According to r2SCAN+rVV10, the (110) surface of Ir2GeTe [Pmc21] has a surface energy per unit area of 0.94 J/m2.

According to r2SCAN+rVV10, 2H-MoTe2 has a ρ_calc of 7.39 g/cc, an energy relative to competing phases of 13 meV atom⁻¹ and a crystal binding energy relative to isolated atoms of 3.96 eV atom⁻¹. As measured, it has a density of 7.7 g/cm³ (hexagonal, 298 K) and a cohesive energy of 4.05 eV per atom (heats of formation).